the study of a defect (r2SCAN, against HSE06's band edges) predicts that interstitial Cl in Zr3O3N2 (Cmcm) has a mid-gap defect formation energy in the most favourable chemical-potential limit of 2.04 eV and a formation energy of interstitial Cl at mid-gap, referenced to elemental Cl of -0.40 eV.

the study of a defect (r2SCAN, against HSE06's band edges) predicts that interstitial P in TaON (C2/m) has a mid-gap defect formation energy in the most favourable chemical-potential limit of 0.92 eV and an interstitial formation energy at mid-gap (elemental reference) of 0.61 eV.

the study of a defect (r2SCAN, against HSE06's band edges) predicts that interstitial Al in zinc-blende GaN (F-43m) has a mid-gap defect formation energy in the most favourable chemical-potential limit of 4.30 eV and an interstitial formation energy at mid-gap (elemental reference) of 2.32 eV.

the study of a defect (r2SCAN, against HSE06's band edges) predicts that interstitial Al in clinoenstatite (MgSiO3) (P21/c) has a mid-gap defect formation energy in the most favourable chemical-potential limit of 2.58 eV and an interstitial formation energy at mid-gap (elemental reference) of 1.15 eV.

the study of a defect (r2SCAN+rVV10, against HSE06's band edges) gives a Niᵢ center in orthorhombic Ag₂GeTe₂S (Cmc2₁, no. 36) a mid-gap defect formation energy in the most favourable chemical-potential limit of 1.42 eV and an interstitial formation energy at mid-gap (elemental reference) of 0.69 eV.

the study of a defect (r2SCAN+rVV10, against HSE06's band edges) gives a Niᵢ center in tetragonal Cu₂CdSnTe₄ (I4̄2m, no. 121) a mid-gap defect formation energy in the most favourable chemical-potential limit of 1.55 eV and an interstitial formation energy at mid-gap (elemental reference) of 1.23 eV.

the study of a defect (r2SCAN, against HSE06's band edges) gives interstitial Fe in Dy2O3 (P-3m1) a mid-gap defect formation energy in the most favourable chemical-potential limit of 3.50 eV and an interstitial formation energy at mid-gap (elemental reference) of 3.50 eV.

the study of a defect (r2SCAN, against HSE06's band edges, with one trapped carrier's self-interaction removed) predicts that an Alᵢ center in triclinic Bi₇Ta₃O₁₈ (P1, no. 1) has a mid-gap defect formation energy in the most favourable chemical-potential limit of 1.03 eV and an interstitial formation energy at mid-gap (elemental reference) of -4.09 eV.

the study of a defect (r2SCAN+rVV10, against HSE06's band edges) predicts that interstitial Zn in PbSnTe2 (P4/mmm) has a mid-gap defect formation energy in the most favourable chemical-potential limit of 1.77 eV and an interstitial formation energy at mid-gap (elemental reference) of 1.27 eV.

the study of a defect (r2SCAN, against HSE06's band edges, with one trapped carrier's self-interaction removed) gives interstitial O in Ba2In2O5 (Ima2) a mid-gap defect formation energy in the most favourable chemical-potential limit of 0.75 eV and an interstitial formation energy at mid-gap (elemental reference) of -0.35 eV.

the study of a defect (r2SCAN+rVV10, against HSE06's band edges) gives P on S's site in HgCd2S3 (Cc) a mid-gap defect formation energy in the most favourable chemical-potential limit of 1.62 eV.

the study of a defect (r2SCAN, against HSE06's band edges) gives Hg on Al's site in GaAl7N8 (Cm) a mid-gap defect formation energy in the most favourable chemical-potential limit of 4.61 eV.

the study of a defect (r2SCAN, against HSE06's band edges) predicts that a vanadium-for-Sn substitution in tetragonal MgBeSn₂P₄ (I4̄, no. 82) has a mid-gap defect formation energy in the most favourable chemical-potential limit of 1.70 eV and a formation energy of the defect on its preferred site (Fermi level at midgap, most favourable chemical potentials) of 1.70 eV.

the study of a defect (r2SCAN, against HSE06's band edges) predicts that a Zn_{Ga} center in cubic In₃GaP₄ (P4̄3m, no. 215) has a mid-gap defect formation energy in the most favourable chemical-potential limit of 0.06 eV.

the study of a defect (r2SCAN+rVV10, against HSE06's band edges) gives a Beᵢ center in rhombohedral HgIn₄As₄Se (R3m, no. 160) a mid-gap defect formation energy in the most favourable chemical-potential limit of 0.82 eV and an interstitial formation energy at mid-gap (elemental reference) of -0.42 eV.

the study of a defect (r2SCAN, against HSE06's band edges, with one trapped carrier's self-interaction removed) predicts that a Liᵢ center in cubic ZrW₂O₈ (P2₁3, no. 198) has a mid-gap defect formation energy in the most favourable chemical-potential limit of -0.42 eV and an interstitial formation energy at mid-gap (elemental reference) of -3.14 eV.

the study of a defect (r2SCAN+rVV10, against HSE06's band edges) gives interstitial H in La3Cu3Bi4 (I-43d) a mid-gap defect formation energy in the most favourable chemical-potential limit of 1.36 eV.

the study of a defect (r2SCAN, against HSE06's band edges, with one trapped carrier's self-interaction removed) predicts that Cd on Ga's site in GaTaO4 (Pnc2) has a mid-gap defect formation energy in the most favourable chemical-potential limit of 1.05 eV.

the study of a defect (r2SCAN, against HSE06's band edges) predicts that F on O's site in CdO (Fm-3m) has a mid-gap defect formation energy in the most favourable chemical-potential limit of -1.44 eV.

the study of a defect (r2SCAN, against HSE06's band edges) gives a Sr_{Al} center in orthorhombic InAlN₂ (Pmc2₁, no. 26) a mid-gap defect formation energy in the most favourable chemical-potential limit of 3.52 eV.

the study of a defect (r2SCAN, against HSE06's band edges, with one trapped carrier's self-interaction removed) gives Na on Y's site in Y3BiO6 (R-3) a mid-gap defect formation energy in the most favourable chemical-potential limit of -2.02 eV.

the study of a defect (r2SCAN, against HSE06's band edges) gives a Mn_{B} center in zinc-blende BP a mid-gap defect formation energy in the most favourable chemical-potential limit of 3.14 eV.

the study of a defect (r2SCAN+rVV10, against HSE06's band edges) predicts that a Cl_{S} center in tungstenite (WS₂) (P6₃/mmc, no. 194) has a mid-gap defect formation energy in the most favourable chemical-potential limit of 1.26 eV.

the study of a defect (r2SCAN, against HSE06's band edges, with one trapped carrier's self-interaction removed) gives a Fᵢ center in cubic In₃GaO₆ (Ia3̄, no. 206) a mid-gap defect formation energy in the most favourable chemical-potential limit of 1.57 eV and an interstitial formation energy at mid-gap (elemental reference) of -1.27 eV.

the study of a defect (r2SCAN+rVV10, against HSE06's band edges) gives interstitial Li in Bi4As2S3 (P-3m1) a mid-gap defect formation energy in the most favourable chemical-potential limit of 0.01 eV and an interstitial formation energy at mid-gap (elemental reference) of -1.98 eV.

the study of a defect (r2SCAN+rVV10, against HSE06's band edges) gives a Cr_{Sn} center in monoclinic Zn₂Sn₂Sb₃As (C2, no. 5) a mid-gap defect formation energy in the most favourable chemical-potential limit of 1.32 eV and a formation energy of the defect on its preferred site (Fermi level at midgap, most favourable chemical potentials) of 1.32 eV.

the study of a defect (r2SCAN, against HSE06's band edges, with one trapped carrier's self-interaction removed) gives Ga on Ti's site in Zn2Ti3O8 (P63mc) a mid-gap defect formation energy in the most favourable chemical-potential limit of 0.78 eV.

the study of a defect (r2SCAN, against HSE06's band edges) gives a Znᵢ center in ZnGeO₃ ilmenite a mid-gap defect formation energy in the most favourable chemical-potential limit of 0.61 eV and an interstitial formation energy at mid-gap (elemental reference) of -0.07 eV.

the study of a defect (r2SCAN, against HSE06's band edges) predicts that a Niᵢ center in cubic Sm₃Cu₃Sb₄ (I4̄3d, no. 220) has a mid-gap defect formation energy in the most favourable chemical-potential limit of 1.24 eV and an interstitial formation energy at mid-gap (elemental reference) of 0.92 eV.

the study of a defect (r2SCAN+rVV10, against HSE06's band edges) gives a Nᵢ center in monoclinic Ag₂CdGeTe₃Se (Cm, no. 8) a mid-gap defect formation energy in the most favourable chemical-potential limit of 3.33 eV and an interstitial formation energy at mid-gap (elemental reference) of 2.30 eV.

the study of a defect (r2SCAN+rVV10, against HSE06's band edges) gives an Oᵢ center in rhombohedral CdIn₄As₄S (R3m, no. 160) a mid-gap defect formation energy in the most favourable chemical-potential limit of 1.79 eV and an interstitial formation energy at mid-gap (elemental reference) of -0.91 eV.

the study of a defect (r2SCAN, against HSE06's band edges) gives interstitial S in β-Si3N4 (P63/m) a mid-gap defect formation energy in the most favourable chemical-potential limit of 4.68 eV and an interstitial formation energy at mid-gap (elemental reference) of 4.35 eV.